First-principles data

formula  system  functional  remark  thermochemical reaction threshold ΔE(0 K) [eV]
the gas-phase dissociative electron attachment e⁻ + HfCl2(OtBu) → HfCl(OtBu)⁻ + Cl  -  B2GP-PLYP-D3(BJ)//ωB97X-D3(BJ)  not checked against measurements  4.42
the gas-phase dissociative electron attachment e⁻ + Et2S2 → CH3CH2SSCH2⁻ + CH3  parent molecule: diethyl disulfide  PBE0-D3(BJ)//ωB97X-D3(BJ)  not checked against measurements  2.01
dissociative electron attachment to gas-phase CF2Br yielding F⁻ and CFBr  -  PBE0-D3(BJ)//ωB97X-D3(BJ)  not checked against measurements  0.99
reaction TaF5(AsH3)(g) + e⁻ → TaF4(AsH3)⁺(g) + F⁻(g) + e⁻  -  r²SCAN-D4//ωB97X-D3(BJ)  not checked against measurements  9.52
gas-phase dissociative electron attachment e⁻ + ZrCl2(OMe)2 → ZrCl(OMe)2 + Cl⁻  -  r²SCAN-D4//ωB97X-D3(BJ)  not checked against measurements  1.53
gas-phase ion-pair formation e⁻ + BCl2(NEtMe) → BCl2⁻ + NEtMe⁺ (rearranged) + e⁻  -  B2GP-PLYP-D3(BJ)//ωB97X-D3(BJ)  not checked against measurements  9.27
the gas-phase dissociative ionization e⁻ + TiF2(NMe2) → TiF2⁺ + NMe2 + 2 e⁻  -  PBE0-D3(BJ)//ωB97X-D3(BJ)  not checked against measurements  11.47
the gas-phase ion-pair formation e⁻ + Ru(chd)(CO)2 → Ru(CO)2⁻ + chd⁺ + e⁻  chd: 1,3-cyclohexadiene  ωB97M-V//ωB97X-D3(BJ)  not checked against measurements  9.44
the gas-phase ion-pair formation e⁻ + Ni(CO)3(NCMe) → Ni(CO)3⁻ + MeCN⁺ + e⁻  NCMe: acetonitrile  PBE0-D3(BJ)//ωB97X-D3(BJ)  not checked against measurements; the double hybrid and the other functionals disagree  11.18
the gas-phase dissociative electron attachment e⁻ + SiFBrI2 → SiFBrI⁻ + I  -  B2GP-PLYP-D3(BJ)//ωB97X-D3(BJ)  not checked against measurements  0.06
fragmentation of gaseous Au(PF3) into Au⁻ and PF3 upon electron attachment  -  B2GP-PLYP-D3(BJ)//ωB97X-D3(BJ)  not checked against measurements  -1.35
the gas-phase dissociative ionization e⁻ + FeF(CO)3 → Fe(CO)3⁺ + F + 2 e⁻  -  r²SCAN-D4//ωB97X-D3(BJ)  not checked against measurements; a ground state's spin is unsure  12.02